First-principles data

Calculations on an O atom (neighbours Ga at 1.85 Å (which has 4 O), In at 2.12 Å (5 O), In at 2.15 Å (5 O); 3.6 Å from the defect) at an O vacancy (charge 0; the missing O was bonded to 3 In and 1 Ga; nearest metals Ga at 1.4 Å, In at 1.9 Å, In at 2.2 Å, In at 2.6 Å and Ga at 3.4 Å) in non-crystalline InGaZnO₄ with LAK ΔSCF on r2SCAN geometries (remark: not checked against measurements; a learned potential made the glass) yield a ΔBE(O 1s) relative to the O mean in the defect-free film of -0.14 eV. Calculations on an O atom (neighbours Ga at 1.80 Å (which has 4 O), Zn at 2.04 Å (5 O), In at 2.07 Å (6 O); 2.8 Å from the defect) at interstitial H (charge -1; as H on metal; nearest metals Zn at 1.7 Å, In at 1.8 Å, In at 2.4 Å, In at 3.1 Å and Zn at 3.6 Å) in amorphous In-Ga-Zn oxide (In:Ga:Zn = 2:1:2) with r2SCAN ΔSCF (remark: not checked against measurements; a learned potential made the glass; usually not the lowest form at this charge; without the cell's charged background, about 0.2 eV higher per unit of positive charge) yield a ΔBE(O 1s) relative to the O mean in the defect-free film of -0.84 eV.